Calculated properties

compound, symmetry, system, functional, maximum long-time d-shell magnetic moment in the paramagnetic phase [Bohr magnetons], maximum equal-time d-shell moment [Bohr magnetons]
Mn₂Sb₂Sr, "P-3m1, No. 164", -, PBEsol+DMFT, 4.742, 4.771
BFe₂(100) surface, "I4/mcm, No. 140", 7.5 Å film, PBEsol+DMFT, 2.302, 2.609